Simulation summary

The neutral v_La defect in Rh2LaSi2 (space group I4/mmm) (La-rich) was studied in r2SCAN meta-GGA, where its E_f equals 4.04 eV. Within r2SCAN on a learned potential's paths, Al vacancy hopping in ordered BiGa0.5Al0.5O3 (space group P2_1/c) (ion charge: 3, path: the easiest) is found to have a migration barrier via the ion's own sites only of 6.58 eV. Within PBE0, Sn_Ga-Cl_O in monoclinic Ga2O3 (remark: at or just beyond a band edge in HSE06) is found to have a (2+/0) CTL above the VBM of 4.60 eV and a (2+/0) CTL below the CBM of 0.30 eV. The Cd_Na defect in Cd2Na14O9 (space group P-3) (site 6g at 0.04 0.36 0.09) was studied in r2SCAN with HSE06 band edges, where its (+/0) CTL above the VBM equals 2.79 eV and its donor ionization energy (+/0) equals 0.09 eV. Within r2SCAN meta-GGA, the (20-3) surface plane of PtSi3P2 (space group P1) (terminated by PtSi1.5P (out of PtSi2P), with SiP beneath, from the bulk band edges) is found to have an E_vac − E_CBM of 4.54 eV. The H_i defect in CdAg2O4 (space group I4_1/a) was studied in DD-RSH-CAM (remark: further charges may be stable), where its (+/0) CTL above the VBM equals 1.81 eV and its donor ionization energy (+/0) equals 0.76 eV. Mg on Na's site in Na2Ta4O11 (space group R-3c) (in the growth that favours it most) was studied in r2SCAN with HSE06 band edges (remark: further charges may be stable), where its formation energy for EF in the middle of the band gap equals -0.51 eV. InZn3AgS5 (space group P1) was studied in r2SCAN meta-GGA, where its V/N equals 21.4 Å3/atom.